Simulation summary

RaO [Fm-3m] / r2SCAN / Hill-averaged Poisson ratio 0.295 / polycrystalline longitudinal sound velocity 3.618 km s⁻¹ / polycrystalline transverse sound velocity 1.952 km s⁻¹ / Debye temperature derived from elastic moduli 226.3 K
cubic NaBa2O6Br [Fm-3m, No. 225] / PBEsol / Hill-averaged Poisson ratio 0.258 / polycrystalline longitudinal sound velocity 5.250 km s⁻¹ / polycrystalline transverse sound velocity 2.999 km s⁻¹ / Debye temperature derived from elastic moduli 416.2 K
cubic KBaBi [F-43m, No. 216] / HSE06 / Hill-averaged Poisson ratio 0.279 / polycrystalline longitudinal sound velocity 2.670 km s⁻¹ / polycrystalline transverse sound velocity 1.478 km s⁻¹ / Debye temperature derived from elastic moduli 134.0 K
cubic La6InSe8 [Fm-3m, No. 225] / PBEsol / Hill-averaged Poisson ratio 0.315 / polycrystalline longitudinal sound velocity 4.030 km s⁻¹ / polycrystalline transverse sound velocity 2.093 km s⁻¹ / Debye temperature derived from elastic moduli 227.3 K
cubic Li2CaGe [Fm-3m, No. 225] / HSEsol / Hill-averaged Poisson ratio 0.196 / polycrystalline longitudinal sound velocity 5.320 km s⁻¹ / polycrystalline transverse sound velocity 3.272 km s⁻¹ / Debye temperature derived from elastic moduli 413.8 K
cubic NaH [Fm-3m, No. 225] / WC / Hill-averaged Poisson ratio 0.166 / polycrystalline longitudinal sound velocity 5.990 km s⁻¹ / polycrystalline transverse sound velocity 3.790 km s⁻¹ / Debye temperature derived from elastic moduli 516.0 K
rhombohedral CsCrSe2 [R-3m, No. 166] / PBEsol / Hill-averaged Poisson ratio 0.255 / polycrystalline longitudinal sound velocity 3.911 km s⁻¹ / polycrystalline transverse sound velocity 2.242 km s⁻¹ / Debye temperature derived from elastic moduli 252.8 K
cubic Cd3PbTe4 [Pm-3m, No. 221] / PBEsol / Hill-averaged Poisson ratio 0.303 / polycrystalline longitudinal sound velocity 3.317 km s⁻¹ / polycrystalline transverse sound velocity 1.763 km s⁻¹ / Debye temperature derived from elastic moduli 191.8 K